Within r2SCAN meta-GGA, Ba₂Pd₄Ge₃Bi in #115 is found to have an average partial charge on barium by Bader partitioning of 1.29 e, an average partial charge on palladium by Bader partitioning of -0.61 e, an average partial charge on germanium by Bader partitioning of -0.06 e and an average partial charge on bismuth by Bader partitioning of 0.03 e.
SrAsF₅ in #57 was studied in r2SCAN meta-GGA, where its average partial charge on strontium by Bader partitioning equals 1.76 e, its average partial charge on arsenic by Bader partitioning equals 2.06 e and its average partial charge on fluorine by Bader partitioning equals -0.76 e.
Sr₂Mg₂GeSi in #187 was studied in r2SCAN meta-GGA, where its average partial charge on strontium by Bader partitioning equals 1.35 e, its average partial charge on magnesium by Bader partitioning equals 1.38 e, its average partial charge on germanium by Bader partitioning equals -2.72 e and its average partial charge on silicon by Bader partitioning equals -2.75 e.
Within r2SCAN meta-GGA, Ca₂LaNi₈Pt in #166 is found to have an average partial charge on calcium by Bader partitioning of 1.30 e, an average partial charge on lanthanum by Bader partitioning of 1.42 e, an average partial charge on nickel by Bader partitioning of -0.34 e and an average partial charge on platinum by Bader partitioning of -1.30 e.
Ba2ScIrO6 in Fm-3m was studied in r2SCAN meta-GGA, where its average partial charge on barium by Bader partitioning equals 1.58 e, its average partial charge on scandium by Bader partitioning equals 2.07 e, its average partial charge on iridium by Bader partitioning equals 2.02 e and its average partial charge on oxygen by Bader partitioning equals -1.21 e.
Y₂MgCo₂ in #65 was studied in r2SCAN meta-GGA, where its average partial charge on yttrium by Bader partitioning equals 1.46 e, its average partial charge on magnesium by Bader partitioning equals 0.15 e and its average partial charge on cobalt by Bader partitioning equals -1.53 e.
Ca₂Pd₃AgAs₄ in #115 was studied in r2SCAN meta-GGA, where its average partial charge on calcium by Bader partitioning equals 1.47 e, its average partial charge on palladium by Bader partitioning equals -0.44 e, its average partial charge on silver by Bader partitioning equals -0.03 e and its average partial charge on arsenic by Bader partitioning equals -0.40 e.
Within r²SCAN+rVV10, C₁₅H₁₈O₄S in #2 is found to have an average partial charge on carbon by Bader partitioning of 0.10 e, an average partial charge on hydrogen by Bader partitioning of 0.05 e, an average partial charge on oxygen by Bader partitioning of -1.25 e and an average partial charge on sulfur by Bader partitioning of 2.59 e.
Within r²SCAN+rVV10, CaIn₂Te₄ in #66 is found to have an average partial charge on calcium by Bader partitioning of 1.52 e, an average partial charge on indium by Bader partitioning of 0.82 e and an average partial charge on tellurium by Bader partitioning of -0.79 e.
LaYSb in #129 was studied in r²SCAN+rVV10, where its average partial charge on lanthanum by Bader partitioning equals 1.25 e and its average partial charge on antimony by Bader partitioning equals -1.99 e.
WMo₃Te₂Se₂S₄ in #156 was studied in r²SCAN+rVV10, where its average partial charge on tungsten by Bader partitioning equals 1.49 e, its average partial charge on molybdenum by Bader partitioning equals 0.99 e, its average partial charge on tellurium by Bader partitioning equals -0.26 e, its average partial charge on selenium by Bader partitioning equals -0.52 e and its average partial charge on sulfur by Bader partitioning equals -0.73 e.
Within r2SCAN meta-GGA, LaCeCd₂As₂O₂ in #99 is found to have an average partial charge on lanthanum by Bader partitioning of 2.03 e, an average partial charge on cerium by Bader partitioning of 2.01 e, an average partial charge on cadmium by Bader partitioning of 0.42 e, an average partial charge on arsenic by Bader partitioning of -1.09 e and an average partial charge on oxygen by Bader partitioning of -1.34 e.
Within r2SCAN meta-GGA, Pd₉PtGa₂ in #123 is found to have an average partial charge on palladium by Bader partitioning of -0.13 e, an average partial charge on platinum by Bader partitioning of -0.24 e and an average partial charge on gallium by Bader partitioning of 0.71 e.
Within r2SCAN meta-GGA, La₂RhAl₇ in #115 is found to have an average partial charge on lanthanum by Bader partitioning of 1.37 e, an average partial charge on rhodium by Bader partitioning of -2.27 e and an average partial charge on aluminum by Bader partitioning of -0.07 e.
LiSmP4O12 in C2/c was studied in r2SCAN meta-GGA, where its average partial charge on lithium by Bader partitioning equals 0.91 e, its average partial charge on samarium by Bader partitioning equals 2.40 e, its average partial charge on phosphorus by Bader partitioning equals 3.89 e and its average partial charge on oxygen by Bader partitioning equals -1.57 e.
Sr₂Rh₃Sb₂ in #12 was studied in r2SCAN meta-GGA, where its average partial charge on strontium by Bader partitioning equals 1.36 e, its average partial charge on rhodium by Bader partitioning equals -0.76 e and its average partial charge on antimony by Bader partitioning equals -0.23 e.